Sc6InN7 in Immm, -4.5% uniaxial strain along [010] by DFT-PBE → uniaxial stress (tension positive) -17.52 GPa
CrTiCN in P4/mmm, -3% uniaxial strain along [100] by DFT (LDA) (remark: not the ground state; doubtful) → uniaxial stress (tension positive) -10.03 GPa
ordered W0.5Mo0.5O3 in No. 74, uniaxial strain ∥ [010]: +1% by DFT (r2SCAN) → uniaxial stress (tension positive) 4.624 GPa
CsK3Hg4Sb4 in P2/m, +1.5% uniaxial strain along [100] by DFT-PBE → uniaxial stress (tension positive) 0.434 GPa
monoclinic C2Sr, uniaxial strain ∥ [001]: -1% by optB88-vdW → uniaxial stress (tension positive) -0.293 GPa
tetragonal BCr, uniaxial strain ∥ [100]: -1.5% by DFT-PBEsol (remark: doubtful) → uniaxial stress (tension positive) -8.059 GPa
Ga2AlInSb4 in Pmm2, +4.5% uniaxial strain along [010], other dimensions held by DFT-PBE → uniaxial stress (tension positive) 3.275 GPa
ordered CuInSe1.5S0.5 in No. 5, uniaxial strain ∥ [010]: +1.6% by DFT-PBE (remark: doubtful) → uniaxial stress (tension positive) 0.679 GPa